DFT results

When the reaction Rh(C2H4)2(Cp)* → Rh(C2H4)2* + (Cp)* on Rh(211) precovered with 7.9 O per nm² (slab area 1.78 × 10⁻¹⁴ cm² per cell) is calculated with RPBE//rev-vdW-DF2 (remark: the layer rearranges into a higher form than its reference, and a lower one may exist; only an estimate, as no saddle converged), the transition-state energy relative to the gas-phase reactant is 2.12 eV.

When the reaction Ni(CH2CHCH2)(Cp)* → Ni(CH2CCH2)(Cp)* + H* on Si-terminated NiSi2(111) precovered with 5.2 CH3 per nm² (1.15 nm² cell) is calculated with RPBE//rev-vdW-DF2 (remark: DFT didn't follow the whole path), the transition-state energy relative to the gas-phase reactant is 3.36 eV.

We ran optB88-vdW//rev-vdW-DF2 on the reaction CoCl2* → CoCl* + Cl* on Al/Co-terminated CoAl(110) precovered with 17.6 Co per nm² (0.91 nm² cell) (remark: the same calculation in rev-vdW-DF2 missed its lab check on clean surfaces' barriers; the barrier may be too high, as the path starts above the reactants' lowest state) and found that its transition-state energy relative to the gas-phase reactant is -3.47 eV.

We ran optB88-vdW//rev-vdW-DF2 on the reaction Ru(PhEt)(chd)* → Ru(cyclo[CH2CHCHCHCHCH])(PhEt)* + H* on Ru(10-15) precovered with 5.9 CO per nm² (1.69 nm² cell, PhEt: ethylbenzene, chd: 1,3-cyclohexadiene) (remark: the same calculation in rev-vdW-DF2 missed its lab check on clean surfaces' barriers) and found that its transition-state energy relative to the gas-phase reactant is -3.73 eV and its ΔE_a,app (covered − clean), with gas-phase reference states is 1.33 eV.